1. LaZn2PN4 in I-42m, (001) surface: r²SCAN surface energy σ 1.70 J/m2
2. Ga2SbTe3 (001) surface in Immm: RPBE surface energy σ 0.05 J/m2
3. BiGa7Al24N32 (100) surface in Cm: r²SCAN surface energy σ 1.85 J/m2
4. fresnoite-type K2V3O8 (101) surface: r²SCAN+U (remark: perhaps lowered by a distortion) surface energy σ 0.65 J/m2
5. pyrite-type CdS2 in Pa-3, (100) surface: r²SCAN+rVV10 surface energy σ 0.49 J/m2
6. Zr4ZnO2 in Cmcm, (010) surface: r²SCAN surface energy σ 1.62 J/m2
7. LaSm3Fe4O12 (001) surface in Pm: r²SCAN+U surface energy σ 1.30 J/m2
8. CO2 in R-3c, (0001) surface: r²SCAN+rVV10 surface energy σ 0.13 J/m2
9. L12 Ni3Pt in Pm-3m, (221) surface: r²SCAN surface energy σ 2.11 J/m2
10. Fe3Ni (010) surface in Cmmm: r²SCAN surface energy σ 2.40 J/m2
11. Ho6NiBi2 (21-30) surface in P-62m: r²SCAN surface energy σ 0.98 J/m2
12. PdGeSb (010) surface in P2_1/c: RPBE surface energy σ 0.61 J/m2